First-principles data

Compound & System & Functional & Remark & Segregation energy from its most stable form, off the lattice sites beside an empty Co site, in bulk CoSi2 (negative if bound) [eV] \\
\hline
Mg_Co at the Si-terminated CoSi₂(111)/Ta-terminated WC-type TaN(0001) coincidence interface & substituting for Co 1.5 Å from the interface plane, one solute atom per 0.86 nm², matched at 7:12 surface cells, rotated by 10.9°, TaN strained by -2.2% and -2.2% & DFT-r2SCAN & not checked against measurements; an idealized interface, with no sites tried inside the TaN & -1.47 \\